Calculated properties

With r2SCAN+rVV10, we obtain for the reaction O-Cr(C5H5)* + H2O → O-Cr(OH)* + CpH (co-reactant's ligand exchange; following O-H* + CrCp2 → O-Cr(C5H5)* + CpH; the grafted Cr is bonded to one O and one OH of the surface) on OH-terminated α-cristobalite SiO2(101), 4.9 single SiOH/nm² (in-plane supercell area 1.63 nm²) a new Cr-O bond length in the product of 1.90 Å and a new H-O bond length in the product of 1.00 Å.